First-principles data

Q: What does PBE+D3(BJ) give for W2Mo2Se6TeS in P3m1 (remark: doubtful: the cell and its end members may not have kept one structure)?
A: The mixing energy relative to WMoSe₃Te and WMoSe₃S in the P3m1 structure is 5.756 meV/atom.